{"formula": "CsKTeCl₆", "sg": "F-43m, #216", "xc": "rSCAN", "me* [m₀]": 0.69}
{"formula": "ordered Mg₀.₅Zn₀.₅Sn₀.₅Ge₀.₅O₃", "sg": "R3, #146", "xc": "RPBE", "me* [m₀]": 0.24}
{"formula": "Na₄Br₃F", "sg": "Pm-3m, #221", "xc": "r2SCAN", "me* [m₀]": 0.38}
{"formula": "In2ClI", "sg": "C2/m", "xc": "PBEsol", "me* [m₀]": 0.19}
{"formula": "LiZnPTe₃Se", "sg": "P1, #1", "xc": "PBEsol", "remark": "doubtful: the cells may differ in a second way, such as a distortion that only some of them made, so their differences needn't come from the stated change", "me* [m₀]": 0.85}
{"formula": "ordered Hf₀.₅Zr₀.₅Br₄", "sg": "P2, #3", "xc": "PBE+D3(BJ)", "remark": "doubtful", "me* [m₀]": 5.11}
{"formula": "ordered Sc₀.₅In₀.₅N", "sg": "Pmmn, #59", "xc": "r2SCAN", "remark": "doubtful", "me* [m₀]": 0.75}
{"formula": "GeTiO₄", "sg": "P312, #149", "xc": "LDA+U", "me* [m₀]": 2.10}